MACE-MPA-0 (machine-learned potential) predicts that CsCl-type ruthenium monosilicide (on the lattice of RuAl) (remark: without LO-TO splitting) has a highest optical phonon frequency at Γ of 168 cm⁻¹.